First-principles data

Compound & Space group & Theory & Remark & ΔE$_{f}$ [eV/atom] \\
\hline
Y$_{2}$NiCoO$_{6}$ & P$\bar{6}$m2, #187 & r²SCAN & not the ground state; doubtful: it includes the strain energy of another functional's geometry & -2.37 \\
Ruddlesden–Popper Ba$_{3}$Zr$_{2}$O$_{7}$ & - & SevenNet-0 (machine-learned potential) & - & -3.17 \\
Zr$_{2}$N$_{2}$O & I4/mmm, #139 & PBEsol & - & -2.22 \\
TaOTe & Cmmm, #65 & r²SCAN & - & -1.28 \\
WZrN2 & Pmma & PBE & - & -0.81 \\
ordered Sn$_{0.25}$Ge$_{0.375}$Si$_{0.375}$ & P3m1, #156 & MS2 & doubtful: it includes the strain energy of another functional's geometry & 0.13 \\
Cd$_{4}$Zn$_{2}$SSe$_{5}$ & P3m1, #156 & LDA & doubtful: it includes the strain energy of another functional's geometry & -0.57 \\
Pd$_{2}$Au$_{3}$In$_{2}$Si$_{3}$ & P2/m, #10 & PBE & doubtful: it includes the strain energy of another functional's geometry & -0.12 \\